Simulation summary

When polar orthorhombic (Pca21) ZrO2 with Se on 3.12% of the anion sites (stress-free, Zr32O62Se2 cell, uniform polarization reversal with oxygen crossing the cation planes, through Pbcm) is calculated with r2SCAN+rVV10, the mean distance moved by the anions relative to the cations is 0.585 Å and the path-averaged effective charge of an anion is -2.05 e.